DFT results

r2SCAN+D3(BJ) run on PtTe2 (space group Pa-3) finished: relative energy (octahedral 1T polymorph taken as zero) = 163.3 meV atom⁻¹
TPSS run on SiTe2 (space group P63/mmc) (remark: doubtful: it includes the strain energy of another functional's geometry) finished: relative energy (octahedral 1T polymorph taken as zero) = 201.4 meV atom⁻¹
LDA (VWN) run on PdSe2 (space group P6_3/mmc) (remark: doubtful: it includes the strain energy of another functional's geometry) finished: relative energy (octahedral 1T polymorph taken as zero) = 278.1 meV atom⁻¹